TiNBr (R-3m), +0.75% biaxial strain in the (0001) plane by DFT-LDA => effective mass of electrons 1.36 m_0
rhombohedral GdInSe2 (gadolinium indium selenide) (No. 166) by DFT (r2SCAN) => effective mass of electrons 0.61 m_0
rhombohedral LiYPo2 (No. 166) by DFT (PBEsol) => effective mass of electrons 0.35 m_0
triclinic AlSeCl7 (No. 1) by SG4 (remark: doubtful) => effective mass of electrons 4.77 m_0
Ca10N4SeS3 (P1) by TM => effective mass of electrons 0.33 m_0
GaAlSe2 (P-6m2), -3% biaxial strain in the (0001) plane, other dimensions held by r2SCAN+D3(BJ) (remark: doubtful) => effective mass of electrons 0.59 m_0
monoclinic C22H14N2 (No. 14), at 2 GPa by optB86b-vdW => effective mass of electrons 1.36 m_0
monoclinic Na4MgSi2Se6 (No. 5), -3% uniaxial strain along [100], other dimensions held by DFT (PBEsol) => effective mass of electrons 0.70 m_0
CO2-III, at 4 GPa by OFR2 => effective mass of electrons 0.75 m_0
hafnon (HfSiO4) by DFT (PBEsol) (remark: doubtful) => effective mass of electrons 3.03 m_0
InSc4N5 (I4/m), -1.5% biaxial strain in the (001) plane by DFT (PBEsol) => effective mass of electrons 0.52 m_0
C6H4S4 (P-1), at 3 GPa by SCAN (remark: doubtful) => effective mass of electrons 2.07 m_0